Calculated properties

At the DFT (r2SCAN) level, O on Ge's site in diamond-cubic Ge (Fd-3m) (neutral, O relaxed off the site) shows an interatomic distance from O to each of its 2 nearest Ge among the neighbours of O and of its original site of 1.86 angstrom and an O–Ge distance (3rd to 4th nearest Ge among the neighbors of O and of its initial site) of 2.93 angstrom.
At the hybrid DFT (HSE06) level, tetragonal germanium oxide shows a d_O–Ge (2 nearest Ge) of 1.88 angstrom, an O–Ge stretching force constant for the 2 nearest Ge neighbors of 8.5 eV/Å², a 3rd shortest O–Ge interatomic distance of 1.91 angstrom and an O–Ge bond-stretching force constant k (3rd closest Ge atom) of 5.4 eV/Å².